First-principles data

- pristine (010) facet of β-phase Ga2O3, surface Ga atom (bonded to 5 O; 1.7 Å below the adsorbate-free surface's top heavy atom) beside reacted SiHMe3 (split into C3H9Si (on O) and H (on Ga)), 0.73 nm⁻² coverage: r²SCAN ΔSCF on r²SCAN+rVV10 geometries (remark: its lab check passed, but had no case like this; the surface is metastable, as it has a lower form; its calibration, in a metal, may not carry over; other products may be lower) binding energy E_b of the gallium 2p3/2 level with respect to the vacuum level of the surface without adsorbates (calibrated to one measured line) 1123.16 eV